| crystal | space group | system | functional | remark | result |
|---|---|---|---|---|---|
| (0001)-oriented hexagonal PdAg3 surface | P63/mmc | 11.6 Å film | r2SCAN+D3(BJ) | doubtful | density of states within about 0.2 eV of the Fermi level 0.271 states/eV per atom |
| (11-20)-oriented rhombohedral Ru2Ir2Co surface | R3m | 8.0 Å film | DFT-PBEsol | - | density of states within about 0.2 eV of the Fermi level 1.330 states/eV per atom; spin polarisation near the Fermi level -7.25 %; largest spin moment on one atom 1.670 μB |
| (100)-oriented tetragonal YNi4Sn6 surface | I-42m | 10.1 Å film | DFT (LDA) | - | density of states within about 0.2 eV of the Fermi level 0.558 states/eV per atom |
| (0001)-oriented hexagonal IrAl3 surface | P63/mmc | 11.6 Å film | r2SCAN+rVV10 | - | density of states within about 0.2 eV of the Fermi level 0.460 states/eV per atom |